First-principles data

Q: What does SevenNet-l3i5+D3(BJ) (machine-learned potential) give for BaPbI (space group R-3m)?
A: The lowest optical-branch frequency at the BZ center (negative for an imaginary mode) is 25.96 cm⁻¹.

Task: estimate the GGA-PBEsol result for GaRh3 (space group Pm-3m).
Answer: lowest optical-branch frequency at the BZ center (negative for an imaginary mode) 143.8 cm⁻¹

Task: estimate the MACE-MPA-0 (machine-learned potential) result for Cu2Au3 (space group I4/mmm).
Answer: lowest optical-branch frequency at the BZ center (negative for an imaginary mode) 52.55 cm⁻¹

Q: What does r²SCAN give for InSbTe2 (space group R3m)?
A: The lowest optical-branch frequency at the BZ center (negative for an imaginary mode) is 53.73 cm⁻¹.

Task: estimate the MEAM (force field) result for CoV7 (space group I4/mmm).
Answer: lowest optical-branch frequency at the BZ center (negative for an imaginary mode) 130.7 cm⁻¹

Q: What does SevenNet-0 (machine-learned potential) give for CrV5 (space group P6_3/mmc)?
A: The lowest optical-branch frequency at the BZ center (negative for an imaginary mode) is 64.98 cm⁻¹.

Task: estimate the rVV10 result for InSnSe3 (space group P-31m).
Answer: lowest optical-branch frequency at the BZ center (negative for an imaginary mode) 35.25 cm⁻¹

Task: estimate the GGA-PBEsol result for Au5Cu2 (space group C2/c).
Answer: lowest optical-branch frequency at the BZ center (negative for an imaginary mode) 38.88 cm⁻¹

Q: What does SevenNet-0 (machine-learned potential) give for Al2Fe3Ge (space group P6_3/mmc)?
A: The lowest optical-branch frequency at the BZ center (negative for an imaginary mode) is 83.07 cm⁻¹.

Task: estimate the rVV10 result for Sb3AsS6 (space group P2_1/m).
Answer: lowest optical-branch frequency at the BZ center (negative for an imaginary mode) 16.55 cm⁻¹

Task: estimate the EAM (force field) result for Pd5CoFe6 (space group Immm).
Answer: lowest optical-branch frequency at the BZ center (negative for an imaginary mode) 85.88 cm⁻¹

Q: What does rVV10 give for GaInSe3 (space group P2_1/m)?
A: The lowest optical-branch frequency at the BZ center (negative for an imaginary mode) is 24.71 cm⁻¹.